First-principles data

r²SCAN molecular dynamics run on α-quartz SiO2(0001) with 9.7 geminal silanols per nm², after adding 2.8 HF per nm², one impact of a neutral 25 eV Ar atom, incident along the normal, on a line that passes 1.49 Å from H 2.4 Å above the top and 1.65 Å from O 1.6 Å above the top, slab at 0 K, depths below the host's highest atom, negative above it (remark: the total energy wasn't well conserved; one trajectory, not a mean) finished: total kinetic energy of the slab atoms after 1.2 fs = 0.00 eV, total kinetic energy of the slab atoms after 7.1 fs = 0.00 eV, total kinetic energy of the slab atoms after 13 fs = 0.01 eV, total kinetic energy of the slab atoms after 18.9 fs = 0.23 eV, total kinetic energy of the slab atoms after 25 fs = 1.48 eV, total kinetic energy of the slab atoms after 31.5 fs = 3.24 eV
r²SCAN molecular dynamics run on F-terminated Si(100)-(2×1) (one F per dimer atom), one impact of a neutral 25 eV Ne atom, incident along the normal, on a line that passes 1.31 Å from Si 2.5 Å below the top and 0.63 Å from Si 3.9 Å below the top, slab at 0 K, depths below the host's highest atom, negative above it (remark: one trajectory, not a mean) finished: total kinetic energy of the slab atoms after 532.7 fs = 3.75 eV
r²SCAN molecular dynamics run on β-Si3N4(0001) with 6.0 F and 6.0 NH per nm², one impact of a neutral 25 eV Ar atom, incident along the normal, on a line that passes 0.15 Å from H 0.7 Å above the top and 0.52 Å from N 0.2 Å below the top, slab at 0 K, depths below the host's highest atom, negative above it (remark: one trajectory, not a mean) finished: total kinetic energy of the slab atoms after 218.7 fs = 5.97 eV, total kinetic energy of the slab atoms after 259.7 fs = 4.57 eV
r²SCAN molecular dynamics run on rearranged form of bare monoclinic HfO2(001), one impact of a neutral 25 eV Ar atom, incident along the normal, on a line that passes 1.65 Å from O 0.1 Å below the top and 1.17 Å from O 1.7 Å below the top, slab at 0 K, depths below the host's highest atom, negative above it (remark: the total energy wasn't well conserved; one trajectory, not a mean) finished: total kinetic energy of the slab atoms after 1.2 fs = 0.00 eV, total kinetic energy of the slab atoms after 7.1 fs = 0.00 eV, total kinetic energy of the slab atoms after 13 fs = 0.02 eV, total kinetic energy of the slab atoms after 19 fs = 0.31 eV, total kinetic energy of the slab atoms after 25.2 fs = 1.64 eV, total kinetic energy of the slab atoms after 31.8 fs = 3.27 eV
r²SCAN molecular dynamics run on pristine Cu(110), one impact of a neutral 25 eV Ar atom, incident along the normal, on a line that passes 1.25 Å from Cu at the top and 1.01 Å from Cu 1.1 Å below the top, slab at 0 K, depths below the host's highest atom, negative above it (remark: one trajectory, not a mean) finished: total kinetic energy of the slab atoms after 174.7 fs = 6.41 eV